DFT results

We ran HSE06 on InSn (space group P4/mmm) (+2% uniaxial strain along [100]) and found that its density of states within about 0.2 eV of the Fermi energy is 0.440 states/eV per atom and its average Fermi velocity is 12.20 10⁵ m/s.
We ran LDA (VWN) on Sc₂RuIr intermetallic (space group P4/mmm) (fixed Sc₂RuNi cell) (remark: doubtful) and found that its density of states within about 0.2 eV of the Fermi energy is 0.390 states/eV per atom.
When Cu3Zn (space group P4/mmm) is calculated with SOGGA11, the density of states within about 0.2 eV of the Fermi energy is 0.317 states/eV per atom, the average Fermi velocity is 9.221 10⁵ m/s, the free-carrier plasma energy averaged over all directions is 8.284 eV, the intraband plasma frequency ωp (E ∥ ab) is 8.324 eV, the Drude plasma energy ħω_p along the c axis is 8.205 eV and the product of resistivity and electron mean free path, averaged over directions is 7.689 10⁻¹⁶ Ω m².
When the zirconium molybdenum vanadium silicide ZrMo₂VSi₄ (space group Pmm2) is calculated with optPBE-vdW, the density of states within about 0.2 eV of the Fermi energy is 0.624 states/eV per atom.